Computed values

## In2Se (P6_3/mmc)
r²SCAN+rVV10 results
average QTAIM charge of In: 0.47 e
average QTAIM charge of Se: -0.93 e

## Sc6C2SeS3 (C2/m)
r²SCAN results
average QTAIM charge of Sc: 1.71 e
average QTAIM charge of C: -2.25 e
average QTAIM charge of Se: -1.38 e
average QTAIM charge of S: -1.46 e

## CeCm4N5 (R-3m)
r²SCAN results
average QTAIM charge of Ce: 1.83 e
mean net atomic charge of curium from Bader analysis: 1.73 e
average QTAIM charge of N: -1.75 e

## Sc2IrPdGa4 (Amm2)
r²SCAN results
average QTAIM charge of Sc: 1.61 e
average QTAIM charge of Ir: -1.74 e
average QTAIM charge of Pd: -1.26 e
average QTAIM charge of Ga: -0.06 e

## Ca3Pd4 (R-3)
r²SCAN results
average QTAIM charge of Ca: 1.34 e
average QTAIM charge of Pd: -1.01 e

## Hf6RuSn2 (P-62m)
r²SCAN results
average QTAIM charge of Hf: 0.98 e
average QTAIM charge of Ru: -2.53 e
average QTAIM charge of Sn: -1.66 e

## LaMg2Sn2 (P4/mmm)
r²SCAN results
average QTAIM charge of La: 1.44 e
average QTAIM charge of Mg: 1.34 e
average QTAIM charge of Sn: -2.07 e

## PdSeI2 (P-1)
r²SCAN+rVV10 results
average QTAIM charge of Pd: 0.19 e
average QTAIM charge of Se: -0.01 e
average QTAIM charge of I: -0.09 e

## PtSO4 (Ibam)
r²SCAN+rVV10 results
average QTAIM charge of Pt: 1.03 e
average QTAIM charge of S: 4.01 e
average QTAIM charge of O: -1.26 e

## Ba3MoO6 (R-3)
r²SCAN results
average QTAIM charge of Ba: 1.58 e
average QTAIM charge of Mo: 2.86 e
average QTAIM charge of O: -1.26 e

## Cs6UO6 (R-3)
r²SCAN+rVV10 results
average QTAIM charge of Cs: 0.79 e
average QTAIM charge of U: 2.89 e
average QTAIM charge of O: -1.27 e

## PbPuO4 (Pbcm)
r²SCAN+U results
average QTAIM charge of Pb: 1.50 e
average QTAIM charge of Pu: 2.70 e
average QTAIM charge of O: -1.05 e

## K4Ge9O20 (I4_1/a)
r²SCAN results
average QTAIM charge of K: 0.88 e
average QTAIM charge of Ge: 2.52 e
average QTAIM charge of O: -1.31 e

## Ni14GaSi (P4/mmm)
r²SCAN results
average QTAIM charge of Ni: -0.06 e
average QTAIM charge of Ga: 0.46 e
average QTAIM charge of Si: 0.38 e

## Ba2AlSbSe5 (Cmc21)
r²SCAN+rVV10 results
average QTAIM charge of Ba: 1.45 e
average QTAIM charge of Al: 2.18 e
average QTAIM charge of Sb: 1.06 e
average QTAIM charge of Se: -1.23 e

## Ca2CoTiO6 (P2_1/c)
r²SCAN+U results
average QTAIM charge of Ca: 1.60 e
average QTAIM charge of Co: 1.72 e
average QTAIM charge of Ti: 2.35 e
average QTAIM charge of O: -1.21 e